First-principles data

amorphous indium zinc oxide with an atomic In:Zn ratio of 1:5, Zn atom (bonded to 4 O at 1.90 to 2.01 Å), defect-free quenched configuration #2 / r2SCAN (remark: such values missed their lab check; a learned potential made the glass) / electric quadrupole interaction constant C_Q(⁶⁷Zn): -22.1 MHz / quadrupolar asymmetry: 0.34
a-InGaZnO4 at a low density of 4.75 g/cm³, Zn atom (bonded to 4 O at 1.91 to 2.07 Å), defect-free quenched configuration #1 / LAK on r2SCAN geometries (remark: such values missed their lab check; a learned potential made the glass) / electric quadrupole interaction constant C_Q(⁶⁷Zn): -12.0 MHz
a-In–Ga–Zn–O with cation ratio In:Ga:Zn = 4:1:1, Zn atom (bonded to 4 O at 1.87 to 2.09 Å), defect-free quenched configuration #4 / r2SCAN with semicore states (remark: such values missed their lab check; a learned potential made the glass) / electric quadrupole interaction constant C_Q(⁶⁷Zn): 34.6 MHz
amorphous In-Zn oxide (In:Zn = 1:3), Zn atom (bonded to 4 O; 3.83 Å from the defect) at an O vacancy (charge +2; the missing O was bonded to 2 In and 1 Zn; nearest metals In at 2.3 Å, Zn at 2.3 Å, In at 2.7 Å, Zn at 2.8 Å and Zn at 2.9 Å) / r2SCAN (remark: such values missed their lab check; a learned potential made the glass; the sign means little, as η is near 1) / electric quadrupole interaction constant C_Q(⁶⁷Zn): 18.6 MHz / quadrupolar asymmetry: 0.92